Formula	Space group	System	Theory	Centre-to-centre vertical distance between the film's highest and lowest atoms other than hydrogen [angstrom]	Minimum pair distance r_min (H atoms omitted) [angstrom]
4H-Ge(0001) surface	P6_3/mmc	6.6 Å layer with hydrogen surface passivation	PBEsol	4.006	2.442
diamond cubic Si(111) surface	Fd-3m	15.7 Å layer with hydrogen surface passivation	PBEsol	13.28	2.346